r2SCAN run on MgAgAs-type LuPtSb finished: bulk modulus = 115 GPa
r2SCAN+U run on Rb7Fe2O8 [P21/c] finished: calculated band gap = 0.2 eV
r2SCAN+rVV10 run on RbLaPo2 [R-3m] finished: quadrupole coupling size (La) = 6.50 MHz, highest NQR line (La) = 1.39 MHz, field gradient Vzz (Po) = 1.16 ×10²¹ V/m², field gradient's asymmetry (Po) = 0.00
r2SCAN run on LiHg3 [P63/mmc] finished: wavelength (dip in reflectance) = 690 nm, reflectance (dip in reflectance) = 70 %